DFT results

[r2SCAN+D3(BJ)] monoclinic Mo-Pt-Ag compound Mo₉Pt₂Ag (space group P2/m, monoclinic), neutral platinum on the molybdenum site (Pt_Mo) (site 1 of 4), 24-atom cell: electronic density of states near the Fermi level (within about 0.4 eV) = 0.718 states/eV per atom
[PET-OMat-S (machine-learned potential)] tetragonal Co-Pd compound Co₅Pd₃ (space group I4/mmm, tetragonal): elastic constant C44 = 108.9 GPa, Poisson's ratio (Voigt–Reuss–Hill average) = 0.283
[hybrid DFT (HSE06)] rhombohedral cobalt monoselenide (space group R3m, rhombohedral): electronic density of states near the Fermi level (within about 0.4 eV) = 0.405 states/eV per atom
[DFT (PBEsol)] monoclinic Ba₂CaB₂S₆ (space group C2/m, monoclinic), (100) surface, 9.9 Å film: electron affinity χ = 2.2 eV
[PBEsol+SOC] trigonal In₂Al₂NP₃ (space group P3m1, trigonal), neutral missing indium atom (v_In) (next to 3 N and 1 P), 32-atom cell (remark: doubtful: the moment doesn't fit the electron count, so bands are partly filled on this k-mesh): total spin moment ms of the cell = 1.45 Bohr magnetons, highest spin moment of any atom = 0.405 Bohr magnetons, maximum absolute local orbital moment = 0.001 Bohr magnetons
[hybrid DFT (HSE06)] tetragonal Sc₄AsS₃ (space group I4/mmm, tetragonal), (100) surface, 7.8 Å film (remark: doubtful): electronic density of states near the Fermi level (within about 0.2 eV) = 0.385 states/eV per atom
[DFT (PBEsol)] monoclinic KMo₂O₂Cl₇ (space group C2/c, monoclinic) (remark: doubtful): calculated widest DOS gap near the Fermi level EF = 1.291 eV
[r2SCAN+rVV10] V2Se (space group P4/nmm), Br substituting for Se, 1 in 8: electronic density of states near the Fermi level (within about 0.4 eV) = 0.770 states/eV per atom
[DFT-LDA] ZrNb2MoS8 (space group P3m1), neutral S vacancy (site 6 of 8), 36-atom cell (remark: doubtful: the cells may differ in a second way, such as a distortion that only some of them made, so their differences needn't come from the stated change): electronic density of states near the Fermi level (within about 0.4 eV) = 0.601 states/eV per atom
[DFT (r2SCAN)] BaRu2O6 (space group P-31m), (11-20) surface, 5.3 Å film: calculated E_gap = 0.4 eV
[DFT (r2SCAN)] orthorhombic Pb₂SnS₃ (lead tin sulfide) (space group Immm, orthorhombic), (100) surface, 8.3 Å film: calculated min. direct gap = 1.505 eV
[DFT-LDA] orthorhombic W-Pt compound WPt (space group Amm2, orthorhombic), iridium on the platinum site (Ir_Pt) (next to 4 Pt and 8 W), 1 in 18 (remark: doubtful: it includes the strain energy of another functional's geometry): ΔE_sub = 0.1 eV
[hybrid DFT (HSE06)] trigonal TaPtS₂Se₂ (space group P3m1, trigonal), neutral missing tantalum atom (v_Ta), 24-atom cell: electronic density of states near the Fermi level (within about 0.4 eV) = 0.183 states/eV per atom
[hybrid DFT (HSE06)] monoclinic CsSnFBr₂ (space group P2₁/m, monoclinic): lattice constant a = 8.744 Å, unit cell dimension b = 4.468 Å, cell parameter along the c axis = 8.877 Å, density ρ = 4.317 g/cm³, mean nearest-neighbour (NN) spacing = 2.637 Å, β (conventional cell) = 107.3 deg
[PET-MAD-S 1.6 (machine-learned potential)] Au4Cu2Zn3 (space group C2/m), (010) surface, 7.6 Å film: γ_surf = 1.2 J/m^2
[hybrid DFT (HSE06)] YScPt2 (space group Fm-3m), Mn substituting for Sc, 1 in 8: electronic density of states near the Fermi level (within about 0.4 eV) = 0.442 states/eV per atom, spin polarisation of the electronic states near the Fermi level = -0.76 %, total spin moment ms of the cell = 4.818 Bohr magnetons, highest spin moment of any atom = 4.694 Bohr magnetons
[SOGGA] tetragonal NiBi₂O₆ (nickel bismuth oxide) (space group P4₂/mnm, tetragonal), (001) surface, 4.9 Å film: magnetic moment per atom = 0.2 μB per atom
[PBEsol+SOC] monoclinic MgCdSSe (space group Cm, monoclinic), neutral missing magnesium atom (v_Mg) (next to 1 S and 3 Se), 36-atom cell (remark: doubtful: the moment doesn't fit the electron count, so bands are partly filled on this k-mesh): total spin moment ms of the cell = 1.722 Bohr magnetons, highest spin moment of any atom = 0.213 Bohr magnetons, maximum absolute local orbital moment = 0.026 Bohr magnetons
[hybrid DFT (HSE06)] KBaHgSb (space group F-43m), (110) surface, 11.6 Å film: γ_surf = 0.3 J/m^2
[PET-OMat-S (machine-learned potential)] orthorhombic K₃NbSe₂Te₂ (space group Fmm2, orthorhombic): volume = 38 A^3/atom
[DFT (PBEsol)] monoclinic Ga₃Al₂Sb₅ (gallium aluminum antimonide) (space group C2, monoclinic), (100) surface, 19.4 Å film: mean nearest-neighbour (NN) spacing = 2.661 Å, height difference between the highest and lowest nuclei in the film = 18.25 Å, shortest interatomic distance = 2.623 Å
[hybrid DFT (HSE06)] Pt4AgTe8 (space group I-4m2), P substituting for Te (4-fold site), 1 in 16: electronic density of states near the Fermi level (within about 0.4 eV) = 0.239 states/eV per atom
[DFT (PBEsol)] LaCu5 (space group F-43m): electronic density of states near the Fermi level (within about 0.4 eV) = 0.461 states/eV per atom
[r2SCAN+D3(BJ)] 3R-Lu₂CCl₂, isolated sheet, 2 layers: conduction-band effective mass = 0.33 mₑ